Calculated properties

The reaction N-H* + HfCl4 → N-HfCl3* + HCl (first ligand exchange) on beta-Si₃N₄ (0001) surface, 6.0 NH₂/nm² + 6.0 NH/nm² (slab model with a 1.50 nm² lateral cell) was studied in transition-state theory on rev-vdW-DF2//r²SCAN+rVV10 (remark: r2SCAN+rVV10 missed its lab check on barriers; a lower path may exist; the products lie above the transition state), where its log10 of the rate in s⁻¹ per unoccupied site for gas-phase reactant at 1 Torr crossing the barrier at 100 °C equals 3.6, its log10 of the rate in s⁻¹ per unoccupied site for gas-phase reactant at 1 Torr crossing the barrier at 200 °C equals 3.0, its log10 of the rate in s⁻¹ per unoccupied site for gas-phase reactant at 1 Torr crossing the barrier at 300 °C equals 2.6 and its log10 of the rate in s⁻¹ per unoccupied site for gas-phase reactant at 1 Torr crossing the barrier at 400 °C equals 2.4.

The reaction O-SiMe3* + SiCl4 → O-SiCl3* + SiMe3Cl (inhibitor's displacement; following O-H* + SiMe3(NMe2) → O-SiMe3* + HNMe2; the grafted Si is bonded to one O of the surface) on α-cristobalite SiO₂(101) with 4.9 Q3 silanols (single Si-OH) per nm² (slab model with a 1.63 nm² lateral cell) was studied in r²SCAN+rVV10 (remark: not checked against measurements), where its adsorption energy before reaction (negative if bound) equals -0.46 eV, its net reaction energy including product desorption, from separated reactants to separated products equals -0.18 eV, its reaction energy excluding product desorption (separated reactants to adsorbed products) equals -0.63 eV and its desorption energy E_des (gaseous product) equals 0.46 eV.

Within r²SCAN with HSE06 band edges, P substituting for Zr (PZr) in HfZrO₄ in P2₁ (alloy with an ordered atomic arrangement) (remark: this method missed its lab check on levels) is found to have a zero-phonon line (ZPL) for hole capture at q = -1 of 2.91 eV, a d_FC (hole capture, initial charge state -1) of 1.26 eV, a mean phonon energy E_ph for capture of a hole by the -1 charge state of 71 meV, a lower-bound estimate of the Huang–Rhys parameter S for hole trapping in charge state -1 of 17.7, a classical barrier ΔE_b for non-radiative hole capture in the -1 charge state of 0.55 eV and an emission FWHM at 300 K for hole capture in charge state -1 of 0.75 eV.

the reaction AsCl₂(SH)⁺(g) → AsCl(SH)⁺(g) + Cl(g) was studied in ωB97M-V//ωB97X-D3(BJ) (remark: not checked against measurements), where its energy change on dissociation at 0 K equals 1.38 eV.

gas-phase negative ion formation via e⁻ + CrI₂ → CrI + I⁻ was studied in CCSD(T)//ωB97X-D3(BJ) (remark: not checked against measurements), where its reaction threshold energy from thermochemistry at 0 K equals -0.44 eV.

the reaction Ru(cymene)(tmm)* + O* → Ru(cymene)* + CH2C(CH2)CH2O* on Ru(0001) precovered with 7.5 O per nm² (1.59 nm² cell, cymene: p-cymene, tmm: trimethylenemethane) was studied in optB88-vdW//rev-vdW-DF2 (remark: the same calculation in rev-vdW-DF2 missed its lab check on clean surfaces' barriers; only an estimate, as no saddle converged), where its E_a relative to separately adsorbed reactants equals 0.67 eV.

Within LDA on r²SCAN+rVV10 geometries, ferroelectric t-PbTiO₃(001) (P4mm) between (001)-oriented platinum plates with no voltage across them (17 cation planes thick, ending in TiO2, fcc Pt strained to fit the film, abrupt single-domain model, with Nb in place of all the outermost cations at its top interface, polarized away from the top interface) (remark: the same calculation in HSE06 missed its lab check; a band edge may be pinned at the Fermi level) is found to have an electron barrier Φ_e at the interface with negative bound polarization charge of 0.24 eV, a Φ_n (P pointing toward the interface) of 0.33 eV, a hole Schottky barrier height with polarization pointing away from the interface of 1.41 eV and a depth of the valence-band maximum below the electrode Fermi level (P toward the interface) of 1.31 eV.

Within r²SCAN+rVV10, individual Ni atom on a free-standing 1H-WSe₂ monolayer in which O occupies one Se site of the upper Se plane (activated state for permeation through the membrane) is found to have a deformation energy of the sheet of 2.86 eV.

A C atom (in C4H4; bonded to H and C, and to 2 W of the surface) of reacted thiophene (split into C4H4 (on W) and S (on W)) on clean W(110) surface (adsorbate coverage of 0.88 per nm²) was studied in PBEsol ΔSCF on r²SCAN+rVV10 geometries (remark: not checked against measurements; other products may be lower), where its core-level C 1s binding-energy shift (relative to C bonded to H, C and S in gaseous thiophene, after adding the adsorbate-free surface's work function) equals -2.84 eV.

Within HSE06 on r²SCAN geometries, GaN:Be (P63mc, [Be] = 2.7×10²¹ cm⁻³, 6.25% of Ga sites) (periodic neutral impurities, r2SCAN lattice of the undoped host, spin-orbit coupling neglected) (remark: this method missed its lab check) is found to have a theoretical band gap change of the undoped host at the same hole concentration in a jellium background of -0.048 eV, an optical bandgap increase of the undoped host with as many holes in a homogeneous neutralizing background of 0.483 eV, a hole optical mass in the jellium-doped pure host at equal carrier density of 1.26 mₑ and an unscreened plasma energy of the pristine host with as many holes and a uniform compensating background charge of 1.74 eV.

the Li–Co pair (neutral atoms, isolated) (b = 0 trajectory on the lowest electronic state found, as a function of relative translational energy) was studied in scalar-relativistic MP2 (remark: not checked against measurements), where its r_min at 1000 eV equals 0.2598 angstrom and its r_min at 3000 eV equals 0.1511 angstrom.

the gas-phase reaction TaCl4(O2CH) → TaHCl4 + CO2 was studied in ωB97M-V//PBE0-D3(BJ) (remark: not checked against measurements), where its molar enthalpy of reaction, Δ_rH_m, at 298 K equals 119.6 kJ mol⁻¹, its Δ_rG (298 K, 1 bar) equals 72 kJ mol⁻¹, its Δ_rG (500 K, 1 bar) equals 39 kJ mol⁻¹ and its Δ_rG (700 K, 1 bar) equals 7 kJ mol⁻¹.

Within LC-ωPBE-D3(BJ)/SMD//B3LYP-D4, Ge–H bond cleavage in the germanium cluster model Ge(GeH₃)₂(OH)-H by OH⁻ in aqueous solution (associative pathway, 3 additional explicit waters, etchant concentration 1 mol/L) (remark: this method missed its lab check; the change with temperature is unreliable; rough, as its top isn't a saddle; ωB97M-V's barriers for Ge and SiGe are far above those from measured etch rates) is found to have a log10 of the Eyring rate constant per bond (s⁻¹) at 80 °C and 1 M etchant of -4.7.

A complex of N substituting for O and an O monovacancy (NO–VO) in monoclinic HfO₂ in P2₁/c (charge -1, on the O site with 4 Hf at 2.14 to 2.25 Å, atom: O with 3 Hf at 2.02 to 2.15 Å and 1 N at 2.56 Å, 2.6 Å from the defect) was studied in PBEsol ΔSCF on r²SCAN geometries (remark: such values missed their lab check), where its O 1s core-level shift relative to the same site in the perfect crystal equals -0.42 eV and its O 1s BE shift referenced to the mean over O sites in the pristine host equals -0.66 eV.

Within rev-vdW-DF2, Hdmap adsorbed on Ni/Si-terminated NiSi(111) (Hdmap: 1-dimethylamino-2-propanol) (remark: this method missed its lab check) is found to have a binding energy to the surface (negative if bound) of -1.32 eV and a formation energy relative to CH₄(g), H₂O(g), NH₃(g) and H₂(g) of 3.19 eV.

A P monovacancy (VP) in zinc-blende InP (charge +2, spin 1/2, about C3v symmetry, nucleus: In with 4 P at 2.55 to 2.59 Å, 3.98 Å from the atom with the most spin, mean of 6 alike) was studied in r²SCAN on HSE06 geometries (remark: this charge is never the stable one), where its N↑ − N↓ in the atom's Voronoi cell equals 0.005 electrons.